Simulation summary

According to r2SCAN+rVV10, the (1 0 0) Y2MnAsO8 surface [I-4m2] (film thickness 10.6 Å) has an ionization potential of 6.32 eV.
According to GGA-PBEsol, the (110) surface of La2AuP2O [C2/m] (4.0 Å film) has an ionization potential of 4.14 eV.
At the mBEEF level, the (100) surface of Sc2Te3 [Fddd] (8.1 Å film) shows an ionization potential of 5.36 eV.
At the GAM level, the (11-20) AcGaF6 surface [R-3m] (film thickness 10.7 Å) shows an ionization potential of 8.96 eV.